{"formula": "the 180° domain wall on (110) in tetragonal PbTiO3", "case": "with a and b clamped to SrTiO3", "xc": "r²SCAN+rVV10", "mean bond distance around Pb atoms in the domain interior [Å]": 2.656, "mean bond distance around Ti atoms in the domain interior [Å]": 2.008, "mean bond length of Pb at the wall [Å]": 2.830, "mean bond length of Ti at the wall [Å]": 2.004, "mean bond length of Pb at the moving wall's transition state [Å]": 2.831, "mean bond length of Ti at the moving wall's transition state [Å]": 2.002}